First-principles data

We ran DFT (PBE) on neutral v_Si in elemental silicon (Si) [Ia-3] (32-atom cell, from the pure elements) (remark: doubtful: it includes the strain energy of another functional's geometry) and found that its formation energy is 1.78 eV. Measurements on Si (Fd-3m) find a vacancy formation energy of 3.6 eV (error 0.5 eV). When a (100) slab of BaFe2S4 (barium iron sulfide) [I4/m] (10.9 Å film) is calculated with DFT-LDA (remark: doubtful), the average nearest-neighbor distance is 2.232 angstrom, the film thickness measured between the outermost atomic centers is 10.28 angstrom and the minimum nearest-neighbour distance is 2.075 angstrom. We ran DFT (PBEsol) on a (001) slab of Hf2TiN3 (hafnium titanium nitride) [Immm] (18.7 Å film) and found that its density of electronic states g(E) within roughly 0.2 eV on either side of the Fermi level is 0.487 states/eV per atom. When a (110) slab of Cu4OS [P-43m] (6.4 Å film) is calculated with PBE+U+D3(BJ) (remark: doubtful: it includes the strain energy of another functional's geometry), the γ_surf is 0.92 J m⁻². When MgCd2ZnS4 [P3m1] is calculated with DFT (PBEsol) (remark: without LO-TO splitting), the maximum zone-center phonon frequency (no LO-TO splitting) is 367 cm^-1. We ran PBE+D3(BJ) on the (010) surface of Ga [Cmce] (15.5 Å film) (remark: doubtful: it includes the strain energy of another functional's geometry) and found that its γ_surf is 1.13 J m⁻². Measurements on Ga (Cmce) find a mean surface energy of 0.77 J/m² (293 K). When a (100) slab of TiTaSi4 (titanium tantalum silicide) [C2/m] (20.4 Å film) is calculated with PET-OMAD-S (machine-learned potential), the γ_surf is 1.45 J m⁻². When the (100) surface of Sr2HfSnO6 [I4/m] (11.3 Å film) is calculated with hybrid DFT (HSE06), the ionisation energy is 7.05 eV.